First-principles data

At the PBEsol level, alpha-SrAl2O4 (-1.5% biaxial strain in the (100) plane, other dimensions held) shows an average electron effective mass of 0.41 mₑ.
According to r2SCAN+D3(BJ), orthorhombic HgO (-2.4% uniaxial strain along [010]) (remark: doubtful: two programs disagree under rev-vdW-DF2) has an average electron effective mass of 1.32 mₑ.
At the HSE06 level, trigonal CsKTeSe (P3m1, #156) (-1.2% uniaxial strain along [11-20]) shows an average electron effective mass of 0.36 mₑ.
At the mBEEF level, C8H18N2Se4 (C2/m) shows an average electron effective mass of 1.59 mₑ.
According to HSE06, trigonal Na2Ta2Se3S (P3m1, #156) (+1% biaxial strain in the (0001) plane) has an average electron effective mass of 0.48 mₑ.
At the GLLB-SC level, monoclinic RbAlP (C2/m, #12) (-1.6% uniaxial strain along [010]) shows an average electron effective mass of 0.55 mₑ.
According to r2SCAN+D3(BJ), CH4 (I-43m) (at 0.5 GPa) has an average electron effective mass of 0.63 mₑ.
At the rev-vdW-DF2 level, CaBaP2Te3Se3 (P1) shows an average electron effective mass of 0.51 mₑ.
At the HSE06+D3 level, monoclinic C6H4N2O4 (P21/c, #14) (at 3 GPa) shows an average electron effective mass of 2.02 mₑ.
At the HSE06 level, tetragonal RbCaCl3 (P4/mbm, #127) (on the lattice of RbSrCl3) shows an average electron effective mass of 0.43 mₑ.
According to r2SCAN+D3(BJ), C8H14O4 (P1) (remark: doubtful) has an average electron effective mass of 6.42 mₑ.
According to LDA, orthorhombic GeH3BrClF (Pnma, #62) (remark: doubtful: the result may have an error that comes from the set-up or the analysis) has an average electron effective mass of 2.58 mₑ.
According to PBEsol, rhombohedral MgCd2Zn4Te7 (R3m, #160) (at 1 GPa) has an average electron effective mass of 0.09 mₑ.
According to PBEsol, Sc3Ga2Al2N7 (R3m) (+2.4% uniaxial strain along [11-20], other dimensions held) (remark: doubtful) has an average electron effective mass of 0.38 mₑ.
At the PBEsol level, hexagonal Ga5C3N (P63mc, #186) (remark: doubtful) shows an average electron effective mass of 0.14 mₑ.
At the r2SCAN+D3(BJ) level, triclinic C6H8N10O10 (P-1, #2) (+1% biaxial strain in the (001) plane, other dimensions held) shows an average electron effective mass of 4.41 mₑ.